{"formula": "YTaO4 (001) [P2/c] on AlGaN2 (100) [Pmc21] [wurtzite (11-20)]", "xc": "r2SCAN+rVV10 with HSE06 band edges", "valence offset (film less substrate) [eV]": -1.28, "conduction offset (film less substrate) [eV]": -0.0348}
{"formula": "BiOCl/PtTeSe bilayer", "xc": "r2SCAN+rVV10 with HSE06 band edges", "electron barrier from the lower sheet into the upper [eV]": -0.125}
{"formula": "Sb(0001) on HfO2(−111) (baddeleyite structure)", "xc": "r2SCAN+rVV10", "spacing [Å]": 2.04}
{"formula": "Au (111) [Fm-3m] on a MgO (100) [Fm-3m] substrate, coincidence cell 2", "xc": "r2SCAN+rVV10 with HSE06 band edges", "remark": "this method failed a lab check: a barrier's change between two metals on one substrate", "electron barrier [eV]": 4.44, "hole barrier [eV]": 2.25}